Calculated properties

compound, case, functional, remark, "principal HFCC A(⁷³Ge), smallest in magnitude [MHz]", intermediate-magnitude principal value of the ⁷³Ge hyperfine tensor [MHz], germanium-73 hyperfine interaction along the principal axis of strongest coupling [MHz]
zinc-blende Si0.5Ge0.5, "boron-vacancy pair (B_Si–v_Si), an ordered alloy, charge -1, spin 1, about Cs symmetry, nucleus: Ge with 3 Si at 2.42 to 2.43 Å, 3.54 Å from the atom with the most spin, mean of 2 alike", hybrid DFT (HSE06), the isotropic part lacks core polarization, -94.9, -95.3, -117